compound & symmetry & case & theory & cleaving energy [J/m²] \\
\hline
RuS & P4/nmm, tetragonal & two-dimensional crystal, 4 ML & r2SCAN+D3(BJ) & 0.55 \\
PdPS & Pbcn, orthorhombic & two-dimensional crystal, 2 ML & rVV10 & 0.53 \\
W2Mo3S10 & Cm & sheet, 2 layers & SevenNet-0+D3(BJ) (machine-learned potential) & 0.53 \\
Y2O2BrI & P4mm, tetragonal & two-dimensional crystal, 1 monolayer & r2SCAN+D3(BJ)-ATM & 0.22 \\
TiAsS4 & P2/m & sheet, 2 layers & rev-vdW-DF2 & 0.35 \\
NiCuS4 & C2/c & sheet, 1 layer & rVV10 & 0.35 \\
PdNb2Te6 & C2/m, monoclinic & two-dimensional crystal, 2 ML & optB88-vdW & 0.40 \\
TaPdNiTe3 & P21/m & sheet, 1 layer & rVV10 & 0.46 \\